Calculated properties

According to binary-encounter-Bethe (BEB) theory on Hartree-Fock orbitals with an ωB97M-V threshold, gaseous GaH2(SMe) (name: dihydrido(methanethiolato)gallium) (remark: not checked against measurements) has a peak total electron-impact ionization cross section of 10.4 Å² and an electron energy at the peak of the ionization cross section of 67 eV. At the binary-encounter-Bethe (BEB) theory on Hartree-Fock orbitals with an ωB97M-V threshold level, gaseous Si(O)Me2 (name: dimethyloxosilicon) (remark: not checked against measurements) shows a peak total electron-impact ionization cross section of 9.98 Å² and an electron energy at the peak of the ionization cross section of 78 eV. According to binary-encounter-Bethe (BEB) theory on Hartree-Fock orbitals with an ωB97M-V threshold, gaseous Pt(cod) (name: (1,5-cyclooctadiene)platinum) (remark: not checked against measurements; Hartree-Fock's electronic state may differ from DFT's) has a peak total electron-impact ionization cross section of 27.0 Å² and an electron energy at the peak of the ionization cross section of 72 eV. According to binary-encounter-Bethe (BEB) theory on Hartree-Fock orbitals with an ωB97M-V threshold, gaseous SiH3Et (name: ethylsilane) (remark: not checked against measurements) has a peak total electron-impact ionization cross section of 9.83 Å² and an electron energy at the peak of the ionization cross section of 68 eV. At the binary-encounter-Bethe (BEB) theory on Hartree-Fock orbitals with an ωB97M-V threshold level, gaseous Ir(NMe2)2 (name: bis(dimethylamido)iridium) (remark: not checked against measurements; its ionization threshold is unsure; Hartree-Fock's electronic state may differ from DFT's) shows a peak total electron-impact ionization cross section of 21.6 Å² and an electron energy at the peak of the ionization cross section of 76 eV. According to binary-encounter-Bethe (BEB) theory on Hartree-Fock orbitals with an ωB97M-V threshold, gaseous Hf(EtCp) (name: (ethylcyclopentadienyl)hafnium) (remark: not checked against measurements; its ionization threshold is unsure; Hartree-Fock's electronic state may differ from DFT's) has a peak total electron-impact ionization cross section of 21.8 Å² and an electron energy at the peak of the ionization cross section of 66 eV. At the binary-encounter-Bethe (BEB) theory on Hartree-Fock orbitals with an ωB97M-V threshold level, gaseous GaH2Ph (name: dihydrido(phenyl)gallium) (remark: not checked against measurements) shows a peak total electron-impact ionization cross section of 16.1 Å² and an electron energy at the peak of the ionization cross section of 73 eV. According to binary-encounter-Bethe (BEB) theory on Hartree-Fock orbitals with an ωB97M-V threshold, gaseous NiCl2(NH3) (name: amminedichloronickel) (remark: not checked against measurements; Hartree-Fock's electronic state may differ from DFT's) has a peak total electron-impact ionization cross section of 11.8 Å² and an electron energy at the peak of the ionization cross section of 76 eV. According to binary-encounter-Bethe (BEB) theory on Hartree-Fock orbitals with an ωB97M-V threshold, gaseous MoI4 (name: molybdenum tetraiodide) (remark: not checked against measurements; its ionization threshold is unsure; Hartree-Fock's electronic state may differ from DFT's) has a peak total electron-impact ionization cross section of 24.3 Å² and an electron energy at the peak of the ionization cross section of 56 eV. At the binary-encounter-Bethe (BEB) theory on Hartree-Fock orbitals with an ωB97M-V threshold level, gaseous TaCl5(AsH3) (name: (arsine)pentachlorotantalum) (remark: not checked against measurements; Hartree-Fock's electronic state may differ from DFT's) shows a peak total electron-impact ionization cross section of 23.2 Å² and an electron energy at the peak of the ionization cross section of 70 eV. At the binary-encounter-Bethe (BEB) theory on Hartree-Fock orbitals with an ωB97M-V threshold level, gaseous Ga(OH) (name: hydroxogallium) (remark: not checked against measurements) shows a peak total electron-impact ionization cross section of 4.91 Å² and an electron energy at the peak of the ionization cross section of 81 eV. At the binary-encounter-Bethe (BEB) theory on Hartree-Fock orbitals with an ωB97M-V threshold level, gaseous Mo(C4H6)(CO) (name: (butadiene)(carbonyl)molybdenum) (remark: not checked against measurements; Hartree-Fock's electronic state may differ from DFT's) shows a peak total electron-impact ionization cross section of 19.6 Å² and an electron energy at the peak of the ionization cross section of 71 eV. At the binary-encounter-Bethe (BEB) theory on Hartree-Fock orbitals with an ωB97M-V threshold level, gaseous MoCl2Br2 (name: dibromodichloromolybdenum) (remark: not checked against measurements; Hartree-Fock's electronic state may differ from DFT's) shows a peak total electron-impact ionization cross section of 17.4 Å² and an electron energy at the peak of the ionization cross section of 69 eV. According to binary-encounter-Bethe (BEB) theory on Hartree-Fock orbitals with an ωB97M-V threshold, gaseous Bi(vinyl) (name: vinylbismuth) (remark: not checked against measurements) has a peak total electron-impact ionization cross section of 10.2 Å² and an electron energy at the peak of the ionization cross section of 57 eV. At the binary-encounter-Bethe (BEB) theory on Hartree-Fock orbitals with an ωB97M-V threshold level, gaseous 1-C4H8 (name: 1-butene) shows a peak total electron-impact ionization cross section of 10.2 Å². According to binary-encounter-Bethe (BEB) theory on Hartree-Fock orbitals with an ωB97M-V threshold, gaseous AsOCl2 (name: dichlorooxoarsenic) (remark: not checked against measurements; its ionization threshold is unsure) has a peak total electron-impact ionization cross section of 9.96 Å² and an electron energy at the peak of the ionization cross section of 76 eV. At the binary-encounter-Bethe (BEB) theory on Hartree-Fock orbitals with an ωB97M-V threshold level, gaseous MoO2Cl2(OH2) (name: aquadichlorodioxomolybdenum) (remark: not checked against measurements; Hartree-Fock's electronic state may differ from DFT's) shows a peak total electron-impact ionization cross section of 13.8 Å² and an electron energy at the peak of the ionization cross section of 86 eV. At the binary-encounter-Bethe (BEB) theory on Hartree-Fock orbitals with an ωB97M-V threshold level, gaseous Nb(SH) (name: (sulfanyl)niobium) (remark: not checked against measurements; Hartree-Fock's electronic state may differ from DFT's) shows a peak total electron-impact ionization cross section of 10.6 Å² and an electron energy at the peak of the ionization cross section of 56 eV. According to binary-encounter-Bethe (BEB) theory on Hartree-Fock orbitals with an ωB97M-V threshold, gaseous Sb(NMe2)2 (name: bis(dimethylamido)antimony) (remark: not checked against measurements) has a peak total electron-impact ionization cross section of 20.1 Å² and an electron energy at the peak of the ionization cross section of 70 eV. According to binary-encounter-Bethe (BEB) theory on Hartree-Fock orbitals with an ωB97M-V threshold, gaseous Al(OEt) (name: ethoxoaluminium) (remark: not checked against measurements) has a peak total electron-impact ionization cross section of 9.99 Å² and an electron energy at the peak of the ionization cross section of 70 eV. At the binary-encounter-Bethe (BEB) theory on Hartree-Fock orbitals with an ωB97M-V threshold level, gaseous MnOCl (name: chlorooxomanganese) (remark: not checked against measurements; its ionization threshold is unsure; Hartree-Fock's electronic state may differ from DFT's; spin-contaminated) shows a peak total electron-impact ionization cross section of 7.40 Å² and an electron energy at the peak of the ionization cross section of 84 eV. According to binary-encounter-Bethe (BEB) theory on Hartree-Fock orbitals with an ωB97M-V threshold, gaseous W(SiMe3)F5 (name: pentafluoro(trimethylsilyl)tungsten) (remark: not checked against measurements; Hartree-Fock's electronic state may differ from DFT's) has a peak total electron-impact ionization cross section of 18.7 Å² and an electron energy at the peak of the ionization cross section of 94 eV. At the binary-encounter-Bethe (BEB) theory on Hartree-Fock orbitals with an ωB97M-V threshold level, gaseous LiMe (name: methyllithium) (remark: not checked against measurements) shows a peak total electron-impact ionization cross section of 6.31 Å² and an electron energy at the peak of the ionization cross section of 55 eV. At the binary-encounter-Bethe (BEB) theory on Hartree-Fock orbitals with an ωB97M-V threshold level, gaseous FeF(CO)3 (name: tricarbonylfluoroiron) (remark: not checked against measurements; Hartree-Fock's electronic state may differ from DFT's; a ground state's spin is unsure) shows a peak total electron-impact ionization cross section of 11.0 Å² and an electron energy at the peak of the ionization cross section of 108 eV. At the binary-encounter-Bethe (BEB) theory on Hartree-Fock orbitals with an ωB97M-V threshold level, gaseous Ga(iPr)2 (name: diisopropylgallium) (remark: not checked against measurements) shows a peak total electron-impact ionization cross section of 19.9 Å² and an electron energy at the peak of the ionization cross section of 72 eV. At the binary-encounter-Bethe (BEB) theory on Hartree-Fock orbitals with an ωB97M-V threshold level, gaseous MoCl5(NHMe) (name: pentachloro(methylamido)molybdenum) (remark: not checked against measurements; Hartree-Fock's electronic state may differ from DFT's) shows a peak total electron-impact ionization cross section of 23.7 Å² and an electron energy at the peak of the ionization cross section of 74 eV. At the binary-encounter-Bethe (BEB) theory on Hartree-Fock orbitals with an ωB97M-V threshold level, gaseous Ph (name: phenyl radical) shows a peak total electron-impact ionization cross section of 12.2 Å². At the binary-encounter-Bethe (BEB) theory on Hartree-Fock orbitals with an ωB97M-V threshold level, gaseous ReO(OMe) (name: methoxooxorhenium) (remark: not checked against measurements; Hartree-Fock's electronic state may differ from DFT's) shows a peak total electron-impact ionization cross section of 10.3 Å² and an electron energy at the peak of the ionization cross section of 84 eV. At the binary-encounter-Bethe (BEB) theory on Hartree-Fock orbitals with an ωB97M-V threshold level, gaseous Fe(CO)(NO) (name: carbonyl(nitrosyl)iron) (remark: not checked against measurements; its ionization threshold is unsure; Hartree-Fock's electronic state may differ from DFT's; spin-contaminated) shows a peak total electron-impact ionization cross section of 8.36 Å² and an electron energy at the peak of the ionization cross section of 99 eV. At the binary-encounter-Bethe (BEB) theory on Hartree-Fock orbitals with an ωB97M-V threshold level, gaseous Si(O)H(OH) (name: hydrido(hydroxo)oxosilicon) (remark: not checked against measurements) shows a peak total electron-impact ionization cross section of 6.35 Å² and an electron energy at the peak of the ionization cross section of 85 eV. At the binary-encounter-Bethe (BEB) theory on Hartree-Fock orbitals with an ωB97M-V threshold level, gaseous Ru(dmbd) (name: (2,3-dimethylbutadiene)ruthenium) (remark: not checked against measurements; Hartree-Fock's electronic state may differ from DFT's) shows a peak total electron-impact ionization cross section of 24.2 Å² and an electron energy at the peak of the ionization cross section of 69 eV. At the binary-encounter-Bethe (BEB) theory on Hartree-Fock orbitals with an ωB97M-V threshold level, gaseous AlH2(NMe3) (name: dihydrido(trimethylamine)aluminium) (remark: not checked against measurements) shows a peak total electron-impact ionization cross section of 14.6 Å² and an electron energy at the peak of the ionization cross section of 66 eV.